Simulation summary

| crystal | space group | method | reflectance (450 nm) [%] | reflectance (550 nm) [%] | reflectance (633 nm) [%] | reflectance (650 nm) [%] |
|---|---|---|---|---|---|---|
| Hf2RhGa2 intermetallic | P4/mbm | DFT-r2SCAN | 51 | 46 | 46 | 46 |
| rocksalt silver monofluoride | Fm-3m | DFT-r2SCAN | 13 | 15 | 16 | 16 |